First-principles data

- orthorhombic Cr₃WNb₄N₄ [#38], neutral Cr vacancy (VCr) (14-fold site), 24-atom supercell: DFT (r2SCAN) density of states within about 0.4 eV of the Fermi energy 0.440 states/eV per atom
- IrO2 [P42/mnm]: DFT (LDA) density of states within about 0.4 eV of the Fermi energy 0.470 states/eV per atom
- TaMoWReSe8 [Pmm2]: DFT (r2SCAN) (remark: doubtful: the cells may be in different spin or electronic states, so their differences needn't come from the stated change) density of states within about 0.4 eV of the Fermi energy 0.397 states/eV per atom
- tetragonal VTi₂CN₂ [#139], Mo atom occupying a vanadium lattice site (Mo_{V}), 1-in-5 replacement: hybrid DFT (HSE06) density of states within about 0.4 eV of the Fermi energy 0.289 states/eV per atom
- hexagonal NbTe₂ [#187]: HSEsol density of states within about 0.4 eV of the Fermi energy 0.661 states/eV per atom
- cubic Ni₄CoHf [#216]: HSEsol density of states within about 0.4 eV of the Fermi energy 0.372 states/eV per atom, spin polarization P close to the Fermi level -27.11 %, largest local spin magnetic moment μ_spin 1.898 μ_B
- monoclinic Ag₄YMg₈ [#12], Cd atom occupying a Mg lattice site (CdMg) (12-fold site), 1-in-16 replacement: r2SCAN+rVV10 density of states within about 0.4 eV of the Fermi energy 0.456 states/eV per atom
- tetragonal Au₆LaSi₂ [#123], neutral Si vacancy (VSi), 36-atom supercell: DFT-PBEsol density of states within about 0.4 eV of the Fermi energy 0.354 states/eV per atom
- hcp Fe: r2SCAN+rVV10 density of states within about 0.4 eV of the Fermi energy 1.202 states/eV per atom
- ZrVNi [Amm2], neutral Ni vacancy (next to 2 Ni, 4 V and 6 Zr), 36-atom cell: DFT-PBEsol density of states within about 0.4 eV of the Fermi energy 1.229 states/eV per atom
- cubic MoFeO₄ [#216], vanadium atom occupying a Mo lattice site, 1-in-4 replacement: DFT-PBEsol density of states within about 0.4 eV of the Fermi energy 0.364 states/eV per atom, spin polarization P close to the Fermi level -100 %, total spin moment per cell 17 μ_B, largest local spin magnetic moment μ_spin 3.326 μ_B
- tetragonal AuInBaGe₂ [#107], Ga atom occupying a Ge lattice site (GaGe), 1-in-10 replacement: DFT-PBEsol density of states within about 0.4 eV of the Fermi energy 0.366 states/eV per atom